Simulation summary

## unpassivated clean GaAs(110) surface, reaction SbH3(g) → SbH2* + H* (dissociative adsorption; SbH2 goes to the Ga atom and H to the As atom) at two bonded surface atoms (bare Ga and bare As), 1.35 nm² cell
r²SCAN+rVV10 results
TS distance between the Sb and Ga atoms that become bonded: 2.81 Å
TS distance between the H and As atoms that become bonded: 1.89 Å
transition-state interatomic distance of the Sb–H bond broken in the reaction: 2.22 Å
lower bound on the magnitude of the imaginary frequency at the transition state: 556 cm⁻¹